Calculated properties

* *RhH(CO)4 → *RhH(CO)3 + *CO on Rh(111) (CO precoverage 7.9 nm⁻²), slab area 1.01 × 10⁻¹⁴ cm² per cell: r2SCAN+rVV10//rev-vdW-DF2 (remark: the same calculation in rev-vdW-DF2 missed its lab check on clean surfaces' barriers; a bond is so stretched that an adsorbate may be little more than its pieces; a ligand is bound by another atom than usual; a pose with a barely broken bond is lower; an adsorbed state may be short-lived; the saddle has no imaginary mode on a rigid slab; the slab's lower magnetic state isn't used) activation barrier relative to the adsorbed reactant 0.04 eV
* reaction MoCp(CO)2* → Mo(CO)2* + (Cp)* on Mo(110) precovered with 11.4 O per nm², slab area 1.75 × 10⁻¹⁴ cm² per cell: rev-vdW-DF2 (remark: this method missed its lab check on clean surfaces' barriers; the layer has a lower arrangement that the search missed; the barrier may be far too high, as the path may not begin at the reactant's lowest pose; the surface itself rearranges; the layer rearranges into a higher form than its reference, and a lower one may exist; the saddle is mainly another motion than the bond's breaking) activation barrier relative to the adsorbed reactant 3.18 eV
* reaction Mo(cyclo[CCHCHCHCH])* → Mo* + cyclo[CCHCHCHCH]* on Mo/Si-terminated tetragonal MoSi2(110): r2SCAN+rVV10//rev-vdW-DF2 (remark: the same calculation in rev-vdW-DF2 missed its lab check; DFT didn't follow the whole path) activation barrier relative to the adsorbed reactant 2.16 eV
* reaction Ir(MeCp)(cod)* → Ir(cod)* + (MeCp)* on Ir(100), cod: 1,5-cyclooctadiene: rev-vdW-DF2 (remark: this method missed its lab check; the path may rise further; only an estimate, as no saddle converged) activation barrier relative to the adsorbed reactant 0.15 eV, energy of the activated complex relative to the reactant in the gas phase -1.55 eV
* surface reaction AlH3Cl_ads → AlH2Cl_ads + H_ads on RuAl(110), Al/Ru termination: optB88-vdW//rev-vdW-DF2 (remark: the same calculation in rev-vdW-DF2 missed its lab check) activation barrier relative to the adsorbed reactant 0.03 eV
* reaction Ni(tmeda)Cl2* → Ni(tmeda)Cl* + Cl* on Al/Ni-terminated NiAl(110) precovered with 5.5 C2H5 per nm², 1.64 nm² cell, tmeda: tetramethylethylenediamine: r2SCAN+rVV10//rev-vdW-DF2 (remark: the same calculation in rev-vdW-DF2 missed its lab check on clean surfaces' barriers; the layer has a lower arrangement that the search missed; the saddle has no imaginary mode on a rigid slab; the layer rearranges into a higher form than its reference, and a lower one may exist; the search may have missed a lower arrangement of the layer; may be bound too weakly, as this method favours another spin) activation barrier relative to the adsorbed reactant 0.54 eV
* the reaction HI* → H* + I* on Ru(0001) precovered with 2.0 CH2CHCHCH2 per nm², 1.02 nm² cell: rev-vdW-DF2 (remark: this method missed its lab check on clean surfaces' barriers) activation barrier relative to the adsorbed reactant 0.13 eV, transition-state energy relative to the separately adsorbed products 2.53 eV
* surface reaction Si(CH3)(CHCH2)* → SiCHCH2* + CH3* on θ-phase CuAl2(101) (Al/Cu termination): rev-vdW-DF2 (remark: this method missed its lab check; the surface itself rearranges) activation barrier relative to the adsorbed reactant 1.16 eV
* the reaction HfH(NH)* → HfH* + NH* on Hf/N-terminated HfN(100): optB88-vdW//rev-vdW-DF2 (remark: the same calculation in rev-vdW-DF2 missed its lab check) activation barrier relative to the adsorbed reactant 2.33 eV